Q: What does PBE give for PtTh in Pm-3m?
A: The cell volume per atom is 23.9 Å3/atom.